Calculated properties

With DFT (PBE), we obtain for a (110)-oriented surface of CSi₂ in #74 (film 3.8 angstroms in thickness) a DOS near EF (about ±0.2 eV) of 0.459 states/eV per atom.
With DFT (LDA), we obtain for a sheet of Sr2CuO2I2 in I4/mmm (1 layer) a workfunction of 6.33 eV.
With HSE06@PBE, we obtain for GaTe in R3m a calculated electronic band gap of 0.48 eV. In the lab, GaTe (layered, C2/m) shows a band gap of 1.8 eV (0 K).
Calculations on InBP₂ in #156 with DFT (PBEsol) yield a DOS near EF (about ±0.2 eV) of 0.118 states/eV per atom.
With DFT (LDA), we obtain for Bi4SeS3I4 in Pm a V/N of 29.6 A^3/atom.
Calculations on a (110)-oriented surface of TiAu₄ in #87 (film 4.6 angstroms in thickness) with WC yield a workfunction of 4.82 eV.
Calculations on α-AuTi3 in Pm-3m with DFT (PBEsol) yield a DOS near EF (about ±0.2 eV) of 1.575 states/eV per atom.
Calculations on the (11-20) surface of GaAl2P3 in P3m1 (3.9 Å film) with MS2 yield a calculated Eg (direct) of 2.604 eV.
With MACE-MPA-0+D3(BJ) (machine-learned potential), we obtain for a neutral Te vacancy in WMoS₂Te₂ in #187 (24-atom supercell, referenced to the pure elements) a formation enthalpy of 1.75 eV.
With DFT (PBEsol), we obtain for KAlF4 in I-4m2 a calculated electronic band gap of 6.50 eV.
Calculations on a neutral Si vacancy (next to 1 C) in Si₄CGe₃ in #38 (32 atoms per supercell) with DFT (PBEsol) yield a DOS near EF (about ±0.4 eV) of 0.204 states/eV per atom.
With DFT (PBEsol), we obtain for a (110)-oriented surface of CaYAsS in #123 (film 5.7 angstroms in thickness) an ionisation energy of 4.16 eV.
With DFT (PBEsol), we obtain for a neutral Ni vacancy (site 3 of 3) in HfZrNi₂Al₂ in #189 (36-atom supercell, referenced to the pure elements) a formation enthalpy of 1.76 eV.
Calculations on a (311)-oriented surface of CoCu₂ in #225 (film 6.6 angstroms in thickness) with DFT (PBEsol) yield a specific surface energy of -0.34 J m⁻².
Calculations on Ge₃Si in #160 with hybrid DFT (HSE06) yield a calculated widest DOS gap near the Fermi level EF of 1.180 eV and a calculated gap between the highest occupied and lowest unoccupied levels of 1.180 eV.
Calculations on MgSeO₄ in #63 with DFT (PBE) yield a ΔEf of -1.39 eV/atom. As measured, MgSeO4 (phase not stated) has a formation enthalpy of -968.51 kJ/mol (298 K).